Calculated properties

Task: estimate the PBEsol on r²SCAN geometries result for a single Sc atom inserted into an amorphous SiCN:H network with 39 at.% H (+2 charge state, Fermi level at the middle of the gap, averaged over supercells using the most stable site in each) (remark: not checked against measurements; the glass is a bond-switching model; the glass settled further in some cells).
Answer: solution energy (against bulk Sc) 1.38 eV and solution energy (against a free Sc atom) -3.15 eV

Task: estimate the PBE0-D3(BJ) on r²SCAN+rVV10 geometries result for one N2 molecule in amorphous Si3N4 (at one cell's lowest site, centred 2.61 Å from the nearest atom of the undisturbed glass, closest contact N to Si 2.21 Å) (remark: not checked against measurements; a learned potential made the glass; for the intact gas, which may also react with the glass).
Answer: solution energy (from the free gas, negative if bound) 0.55 eV

Q: What does HSE06 on r²SCAN geometries give for amorphous La2O3 with one added Na atom (+1 charge state, Fermi level at the middle of the gap, averaged over supercells using the most stable site in each) (remark: not checked against measurements; a learned potential made the glass; the glass settled further in some cells)?
A: The solution energy (against a free Na atom) is -2.47 eV.

Q: What does r²SCAN give for amorphous Ge2As3Se5 with one added Cu atom (+2 charge state, Fermi level at the middle of the gap, averaged over supercells using the most stable site in each) (remark: not checked against measurements; a learned potential made the glass; the guest binds to a flaw of the glass in some cells; charge or spin leaves the guest in some cells)?
A: The solution energy (against bulk Cu) is 1.04 eV and the solution energy (against a free Cu atom) is -2.86 eV.

Q: What does PBEsol on r²SCAN geometries give for an extra Ru atom in amorphous Ni50Zr50 (relaxed from the largest voids, mean over sites) (remark: not checked against measurements; a learned potential made the glass)?
A: The solution energy (against bulk Ru) is -0.27 eV.

Q: What does RPBE on rescaled r²SCAN geometries give for an interstitial F atom (F_i) in ScAl in Pm-3m, #221 (most favorable position, F surrounded by 2 Al and 4 Sc atoms, supplied by HF decomposition with H2 evolution) (remark: not checked against measurements)?
A: The solution energy (without zero-point energy) is 0.17 eV and the solution energy (with zero-point energy from r2SCAN) is 0.10 eV.

Q: What does DD-PBE0 on r²SCAN geometries give for amorphous GeO2 with one added Cu atom (+2 charge state, Fermi level at the middle of the gap, averaged over supercells using the most stable site in each) (remark: not checked against measurements; a learned potential made the glass)?
A: The solution energy (against a free Cu atom) is -3.32 eV.

Task: estimate the r²SCAN result for amorphous Si3N4 with one added Bi atom (+1 charge state, Fermi level at the middle of the gap, averaged over supercells using the most stable site in each) (remark: not checked against measurements; a learned potential made the glass; the guest binds to a flaw of the glass in some cells).
Answer: solution energy (against bulk Bi) 3.67 eV and solution energy (against a free Bi atom) 1.39 eV